Crystal  System  Functional  Remark  net Si loading per cycle at T = 300 °C [atoms/nm²]  net Zr loading per cycle at T = 300 °C [atoms/nm²]
plasma-free ALD of ZrSi2 on the Si-terminated (021) face of ZrSi2 (axes ordered c < a < b) with sequential ZrBr4, SiCl4 and H2 pulses  doses: 10 Pa for 2 s then 100 Pa for 10 s then 100 Pa for 10 s, with 5 s purges  a mean-field microkinetic model on rev-vdW-DF2 (worse than guessing on published processes)  this model missed its lab check; no growth of ZrSi2; that may be false, as this functional puts deposition too far uphill; not yet steady  -0.0060  -0.0060